DFT results

* VNbSi [Pnma, orthorhombic], (001)-oriented surface, thickness t = 11.8 Å: N12 (remark: doubtful: it includes the strain energy of another functional's geometry) surface energy σ 3.20 J m⁻²
* In2CuAgS4 [I-42m, tetragonal], (100)-oriented surface, thickness t = 8.5 Å: HSE06 surface energy σ 0.93 J m⁻²
* half-Heusler RhHfAs [F-43m, cubic], (110)-oriented surface, thickness t = 10.6 Å: r²SCAN+SOC surface energy σ 1.85 J m⁻²
* CdTlAsBr6 [P312, trigonal], (11-20)-oriented surface, thickness t = 13.9 Å: PBEsol surface energy σ 0.12 J m⁻²
* Cu5Si [P-62m, hexagonal], (10-10)-oriented surface, thickness t = 11.4 Å: PBEsol surface energy σ 1.77 J m⁻²
* HgZn4STe4 [R3m], (11-20) surface, 8.5 Å film: PBEsol surface energy σ 0.20 J m⁻²
* BiCa2Sb [R3m, rhombohedral], (11-20)-oriented surface, thickness t = 9.8 Å: PET-OMat-S (machine-learned potential) surface energy σ 0.60 J m⁻²
* Al6Ga2Co [Immm, orthorhombic], (010)-oriented surface, thickness t = 11.9 Å: LDA (remark: doubtful: it includes the strain energy of another functional's geometry) surface energy σ 1.37 J m⁻²
* SrNiF4 [Cmc21], (010) surface, 14.3 Å film: PET-OMat-S+D3(BJ) (machine-learned potential) (remark: not the ground state) surface energy σ 0.55 J m⁻²
* MgTi4N5 [Immm], (010) surface, 6.3 Å film: PBEsol surface energy σ 1.38 J m⁻²
* InZr6C [R-3, rhombohedral], (11-20)-oriented surface, thickness t = 4.3 Å: r²SCAN+SOC (remark: doubtful: it includes the strain energy of another functional's geometry) surface energy σ 1.70 J m⁻²
* Ga4ZnAs4S [R3m, rhombohedral], (11-20)-oriented surface, thickness t = 4.0 Å: r²SCAN+D3(BJ)-ATM surface energy σ 0.64 J m⁻²
* Al3CuIr2Ru2 [R-3m, rhombohedral], (11-20)-oriented surface, thickness t = 6.3 Å: HSE06 (remark: doubtful: it includes the strain energy of another functional's geometry) surface energy σ 2.47 J m⁻²
* TaNbW2 [P4/mmm], (110) surface, 11.3 Å film: HSEsol+SOC (remark: doubtful: it includes the strain energy of another functional's geometry) surface energy σ 3.32 J m⁻²
* IrBa2O6 [Fm-3m, cubic], (110)-oriented surface, thickness t = 11.4 Å: HSE06 (remark: doubtful: it includes the strain energy of another functional's geometry) surface energy σ 0.31 J m⁻²
* CaO2 [C2/c], (010) surface, 7.1 Å film: PBEsol surface energy σ 1.26 J m⁻²
* PtRh2Sc3 [P4/mmm, tetragonal], (101)-oriented surface, thickness t = 9.1 Å: HSE12 (remark: doubtful: it includes the strain energy of another functional's geometry) surface energy σ 1.91 J m⁻²
* ScAu2AgGa2 [P-3m1], (11-20) surface, 4.4 Å film: PBEsol surface energy σ 1.10 J m⁻²
* Ta8Co [I4/mmm], (110) surface, 20.3 Å film: N12 (remark: doubtful: it includes the strain energy of another functional's geometry) surface energy σ 2.81 J m⁻²
* ZrTe2 [C2/m, monoclinic], (010)-oriented surface, thickness t = 11.6 Å: r2SCAN surface energy σ 0.79 J m⁻²
* Hg2CdSe3 [Cc, monoclinic], (010)-oriented surface, thickness t = 6.5 Å: r²SCAN+SOC (remark: doubtful: it includes the strain energy of another functional's geometry) surface energy σ 0.30 J m⁻²
* Ir4Rh [R-3m], (10-11) surface, 4.7 Å film: r²SCAN+SOC (remark: doubtful: it includes the strain energy of another functional's geometry) surface energy σ 2.88 J m⁻²
* Zn2RhIr2Y3Mg [Amm2, orthorhombic], (010)-oriented surface, thickness t = 18.5 Å: SG4 (remark: doubtful: it includes the strain energy of another functional's geometry) surface energy σ 1.62 J m⁻²
* Pd6Ba2GeAs [R-3m, rhombohedral], (11-20)-oriented surface, thickness t = 10.0 Å: HSE06 (remark: doubtful: it includes the strain energy of another functional's geometry) surface energy σ 0.83 J m⁻²
* CoLaSrH6 [F-43m, cubic], (110)-oriented surface, thickness t = 5.1 Å: PBEsol+SOC surface energy σ 0.81 J m⁻²
* Sc3P2 [Pnma, orthorhombic], (010)-oriented surface, thickness t = 7.5 Å: PBEsol surface energy σ 1.76 J m⁻²
* Co5Ta [Cmmm, orthorhombic], (100)-oriented surface, thickness t = 7.1 Å: r2SCAN surface energy σ 2.63 J m⁻²
* In4Ni2Mg [R-3m, rhombohedral], (10-11)-oriented surface, thickness t = 11.1 Å: PET-OMat-S (machine-learned potential) surface energy σ 0.68 J m⁻²
* HfTiN [P3m1], (11-20) surface, 9.3 Å film: r2SCAN surface energy σ 2.39 J m⁻²
* MnTaTi [I4mm, tetragonal], (100)-oriented surface, thickness t = 10.6 Å: BEEF-vdW (remark: doubtful: it includes the strain energy of another functional's geometry) surface energy σ 2.48 J m⁻²
* Mg5Rh6Si [Cmmm], (010) surface, 6.4 Å film: r2SCAN surface energy σ 1.68 J m⁻²
* Au3V [P4/nmm, tetragonal], (101)-oriented surface, thickness t = 9.1 Å: r2SCAN surface energy σ 1.22 J m⁻²